Computed values

r²SCAN gives 8H-ZnS in P6₃mc, hexagonal (ε_biax = -2.4% in the (101̄0) plane) a lowest optical phonon at the zone centre (negative if imaginary) of 32.38 cm⁻¹.